SOGGA11 run on Ca2Cu4Zn3Al in P-4m2, neutral Zn vacancy (5-fold site), 30-atom cell, from the pure elements (remark: doubtful: it includes the strain energy of another functional's geometry) finished: formation energy = 0.51 eV
rVV10 run on Mo₄SSe₂Te₅ in No. 156, neutral V_Se (site 2 of 2), 36-atom cell, from the pure elements finished: formation energy = 3.14 eV
GGA-PBEsol run on Ga₅AlN₄As₂ in No. 8, neutral V_As (next to 2 Al and 2 Ga), 36-atom cell, from the pure elements finished: formation energy = 0.04 eV
r2SCAN-L run on LaIr2Zn2B in P4/mmm, neutral La vacancy, 24-atom cell, from the pure elements (remark: doubtful: it includes the strain energy of another functional's geometry) finished: formation energy = 3.37 eV
r²SCAN run on BaGeP₂ in No. 122, neutral V_P, 32-atom cell, from the pure elements finished: formation energy = 1.41 eV
PET-OMat-S (machine-learned potential) run on CsNaPtAs₂ in No. 15, neutral V_Na, 30-atom cell, from the pure elements finished: formation energy = 0.93 eV
N12 run on In6P2As3Sb in Pmm2, neutral In vacancy (site 2 of 4), 24-atom cell, from the pure elements (remark: doubtful: it includes the strain energy of another functional's geometry) finished: formation energy = 3.74 eV
GGA-PBEsol run on FeCoSn₄ in No. 97, neutral Sn_Fe, 24-atom cell, from the pure elements finished: formation energy = 1.86 eV
MACE-MPA-0 (machine-learned potential) run on Al₃P₂As in No. 115, neutral V_Al (site 1 of 4), 48-atom cell, from the pure elements finished: formation energy = 3.78 eV
MACE-MPA-0 (machine-learned potential) run on ordered TiIn₀.₅Ga₀.₅ in No. 123, neutral Oᵢ, 32-atom cell, from the pure elements finished: formation energy = -3.67 eV
r²SCAN run on InAl₂BN₄ in No. 111, neutral Liᵢ, 64-atom cell, from the pure elements finished: formation energy = 1.37 eV
r²SCAN run on Be3CdZn3S7 in R3m, neutral Zn vacancy (site 2 of 3), 42-atom cell, from the pure elements finished: formation energy = 4.34 eV
r²SCAN run on HfTiSb in No. 129, neutral V_Hf, 24-atom cell, from the pure elements finished: formation energy = 1.78 eV
rVV10 run on CdZn₅S₅Se in No. 8, neutral Se_S (site 3 of 5), 36-atom cell, from the pure elements (remark: doubtful: it includes the strain energy of another functional's geometry) finished: formation energy = 0.59 eV
vdW-DF3-opt2 run on BaAl₂S₂Se₂ in No. 66, neutral V_Se, 42-atom cell, from the pure elements (remark: doubtful: it includes the strain energy of another functional's geometry) finished: formation energy = 3.29 eV
GGA-PBEsol run on AgCu₂Cl₄ in No. 111, neutral V_Cu, 28-atom cell, from the pure elements (remark: doubtful) finished: formation energy = 1.19 eV
PET-OMat-S+D3(BJ) (machine-learned potential) run on InGa₅Te₃Se₃, neutral V_Se (site 1 of 3) in a sheet, 36-atom cell, from the pure elements finished: formation energy = 2.52 eV
MACE-MPA-0 (machine-learned potential) run on TaRh in No. 129, neutral Oᵢ, 32-atom cell, Rh-rich finished: formation energy = -1.75 eV
MACE-MPA-0 (machine-learned potential) run on TaPt4Zn3 in P4/mmm, neutral Pt vacancy (next to 4 Pt, 4 Ta and 4 Zn), 32-atom cell, from the pure elements finished: formation energy = 2.35 eV
HSE run on Ba₃AlN₃ in No. 176, neutral Alᵢ, 42-atom cell, from the pure elements (remark: doubtful: it includes the strain energy of another functional's geometry) finished: formation energy = -0.16 eV
PET-MAD-S 1.6 (machine-learned potential) run on HfTa₂Nb₃N₆ in No. 187, neutral Cᵢ, 48-atom cell, from the pure elements finished: formation energy = 5.33 eV
rev-vdW-DF2 run on Pd₅In in No. 155, neutral Bᵢ, 24-atom cell, Pd-rich (remark: doubtful: it includes the strain energy of another functional's geometry) finished: formation energy = 0.19 eV
HSE run on V₆Ge₂P in No. 157, neutral v_V (13-fold site), 27-atom cell, from the pure elements (remark: doubtful: it includes the strain energy of another functional's geometry) finished: formation energy = 2.28 eV
LAK run on InGa2AlSb4 in I-42m, neutral Sb vacancy, 32-atom cell, from the pure elements (remark: doubtful: it includes the strain energy of another functional's geometry) finished: formation energy = 2.63 eV